DFT results

DFT-r2SCAN gives the (010) surface of Sc2FeSi2 (space group C2/m) (7.9 Å film) a surface energy σ of 1.94 J/m².